KNaSnF6 (space group P312) / r2SCAN meta-GGA / energy of formation -2.95 eV/atom
RuMnTi2 (space group P4/mmm) / r2SCAN meta-GGA / energy of formation -0.47 eV/atom
CuPt12Co3 (space group P4/mmm) / r2SCAN meta-GGA / energy of formation -0.14 eV/atom
Cu2YSi2 (space group I4/mmm) / r2SCAN meta-GGA / energy of formation -0.63 eV/atom
CuSr2Cl6 (space group P2_1/c) / r2SCAN+U+rVV10 / energy of formation -2.15 eV/atom
Pa2Na2O5Cl2 (space group I4/mmm) / r2SCAN meta-GGA / energy of formation -3.10 eV/atom
RuPd12Pt3 (space group P4/mmm) / r2SCAN meta-GGA / energy of formation 0.02 eV/atom
Cr2ScTe4 (space group C2/m) / r2SCAN+rVV10 / energy of formation -0.77 eV/atom